First-principles data

Q: What does SCAN give for Pb3MgSe4 in Pm-3m, #221 (remark: doubtful: the cell and its end members may not have kept one structure)?
A: The enthalpy of mixing ΔH_mix from the Fm-3m end members PbSe and MgSe is 92.44 meV atom⁻¹.